Task: estimate the SCAN+rVV10 result for Pt substituting for Pd (15-fold site) in V3Pd4 [Cmmm] (1 in 16) (remark: doubtful: it includes the strain energy of another functional's geometry).
Answer: substitution energy -0.59 eV